Calculated properties

Calculations on SrPbTi2O6 in P4/mmm with PBE yield a formation energy of -2.7 eV atom⁻¹. With SevenNet-l3i5 (machine-learned potential), we obtain for AlInZn4O7 in P6_3/mmc, hexagonal an atomic volume of 12 Å^3/atom. With PBE, we obtain for Tb2BiO2 in I4/mmm (+3% biaxial strain in the (100) plane) (remark: doubtful) an E(ε) − E(0) of 9.515 meV atom⁻¹. Calculations on SnCaCl4 in P4/nmm, tetragonal (at p = 2 GPa) with HSE06@PBE yield a computed bandgap of 3.7 eV. With r2SCAN, we obtain for Zn5Ni3O8 in P3m1, trigonal a net spin moment of 0.4 μB per atom. With PBE, we obtain for Mg2Hf3O8 in P63mc a density of 7.206 g cm⁻³, a mean nearest-neighbour distance of 2.060 Å, an a-axis lattice constant of 6.334 Å, a unit-cell parameter c of 9.447 Å and a mean distance d_avg of the 6 nearest atoms from the Hf site of 2.099 Å. Calculations on B2 ZnAu with PBEsol (remark: without LO-TO splitting) yield a maximum zone-center phonon frequency (no LO-TO splitting) of 148 cm⁻¹. Calculations on Ti2TaAl3 in Pmmm with LDA yield a density of states within about 0.2 eV of the Fermi energy of 0.655 states/eV per atom. Calculations on normal spinel magnesium indium sulfide with PBEsol yield a softest optical mode frequency at q = 0 (negative if unstable) of 47.39 cm⁻¹, a mean electronic dielectric constant ε∞ of 6.301, a direction-averaged n(0) of 2.510 and a Δn (ne − no) of 0.000. Calculations on Ni7Si4 in P-6m2, hexagonal ((0001) in-plane biaxial strain of +0.5%) with PBEsol yield an out-of-plane strain ε⊥ for the (0001) orientation of -0.299 %. Calculations on Cr2BaSi2O8 in P-3m1, trigonal with PBE+U yield a largest single-site spin moment (m_max) of 2.850 μ_B. With PET-OMat-S (machine-learned potential), we obtain for Hg3Mn in P4/mmm, tetragonal a formation energy of 0.3 eV atom⁻¹. Calculations on InBaH3 in Pm-3m with LDA yield a density of states within about 0.2 eV of the Fermi energy of 0.396 states/eV per atom. Calculations on Ti6CrC4Si in P-6m2, hexagonal with PBE yield a density of states within about 0.4 eV of the Fermi energy of 0.428 states/eV per atom, a spin polarization P close to the Fermi level of 4.03 % and a largest single-site spin moment (m_max) of 2.486 μ_B. With revPBE, we obtain for W2P in I4_1/amd, tetragonal (remark: doubtful: it includes the strain energy of another functional's geometry) a formation energy of 0.5 eV atom⁻¹. Calculations on Pt3CoSi4 in Pm with PET-OMat-S (machine-learned potential) yield a bulk modulus B of 181 GPa. Calculations on Cs2ClBr in P4/mmm, tetragonal ((001) in-plane biaxial strain of +1.2%) with PET-OMAD-S (machine-learned potential) yield an atomic volume of 36 Å^3/atom. Calculations on In2GeSiO7 in Cm, monoclinic with PBE yield a formation energy of -1.9 eV atom⁻¹. With r2SCAN, we obtain for In2TeS in Fmmm, orthorhombic ((001) in-plane biaxial strain of +0.5%) a maximum distance from Te to its first-shell neighbors of 2.821 Å and an out-of-plane strain ε⊥ for the (001) orientation of -0.349 %. With revTPSS, we obtain for ThCr2Si2-type Pd2SrSb2 a density of states within about 0.2 eV of the Fermi energy of 0.368 states/eV per atom. Calculations on Fe6TeSe5 in R32, rhombohedral with MACE-MPA-0 (machine-learned potential) (remark: doubtful: it relaxed to a cell whose proportions differ from the given one's by over 8%; without LO-TO splitting) yield a maximum zone-center phonon frequency (no LO-TO splitting) of 217 cm⁻¹. Calculations on Zr2CaBaO6 in P4/mmm, tetragonal with B3LYP yield a computed minimum direct energy gap of 5.479 eV. Calculations on an atomically thin sheet of ReMoS2Se2 (+1.5% in-plane uniaxial strain perpendicular to the shortest lattice vector) with rSCAN yield a density of states within about 0.2 eV of the Fermi energy of 0.444 states/eV per atom. When Y2O3 (cubic, Ia-3) is measured, the formation enthalpy is -455.4 kcal/mol (298 K). With PBE, we obtain for Y2O3 (yttrium(III) oxide) in R-3m, rhombohedral a formation energy of -2.7 eV atom⁻¹.